Simulation summary

r2SCAN+D3(BJ) run on triclinic NbS2Br2 (P-1, no. 2) finished: lowest optical phonon at the zone centre (negative if imaginary) = 71.45 cm⁻¹
optB88-vdW run on cubic AlSb, +2.25% [110]/[001] shear strain finished: lowest optical phonon at the zone centre (negative if imaginary) = 303.7 cm⁻¹
GGA-PBEsol run on Zn3SSe2 (I-4m2) finished: lowest optical phonon at the zone centre (negative if imaginary) = 64.87 cm⁻¹, mean lattice thermal conductivity at 300 K = 15.95 W/(m K), lattice thermal conductivity across the c axis at 300 K = 16.81 W/(m K), mean lattice thermal conductivity at 300 K with a single isotope of each element = 16.64 W/(m K)
GGA-PBEsol run on monoclinic Pb3Sn3Se2Te4 (C2/m, no. 12), under biaxial strain of -3% in the (010) plane (remark: doubtful: differences from other cells or methods may come from unequal k-meshes, smearings or other settings) finished: lowest optical phonon at the zone centre (negative if imaginary) = 15.07 cm⁻¹
vdW-DF3-opt2 run on tetragonal Na2CsNbO4 (I-42m, no. 121), (001)-plane biaxial strain: -3%, cell clamped out of plane finished: lowest optical phonon at the zone centre (negative if imaginary) = 90.33 cm⁻¹
PET-OMat-S (machine-learned potential) run on tetragonal IrAgCu2 (P4/mmm, no. 123), under an applied pressure of 10 GPa finished: lowest optical phonon at the zone centre (negative if imaginary) = 99.12 cm⁻¹
GGA-PBEsol run on orthorhombic WSi2C3 (Imm2, no. 44) finished: lowest optical phonon at the zone centre (negative if imaginary) = 168.5 cm⁻¹
HSE run on tetragonal KNaCdSnS4 (I-4, no. 82) finished: lowest optical phonon at the zone centre (negative if imaginary) = 68.40 cm⁻¹
HSE run on Mg2PtO4 (Pbam) finished: lowest optical phonon at the zone centre (negative if imaginary) = 89.41 cm⁻¹
r²SCAN run on orthorhombic HfO2 (Pca21, no. 29), +2.4% [100]/[010] shear strain finished: lowest optical phonon at the zone centre (negative if imaginary) = 120.1 cm⁻¹, mean electronic relative permittivity = 4.701, long-wavelength refractive index (mean over directions) = 2.168 [experimental value: unstrained HfO2 (phase not stated): electronic permittivity 4 (refractive index squared), refractive index 1.95 (infrared)]
GGA-PBEsol run on tetragonal NiPtAl2 (P4/mmm, no. 123), same cell size and shape as RuPtAl2 finished: lowest optical phonon at the zone centre (negative if imaginary) = 102.1 cm⁻¹
GGA-PBEsol run on monoclinic FrBrCl (C2/m, no. 12) finished: lowest optical phonon at the zone centre (negative if imaginary) = 17.35 cm⁻¹, mean electronic relative permittivity = 3.377, long-wavelength refractive index (mean over directions) = 1.838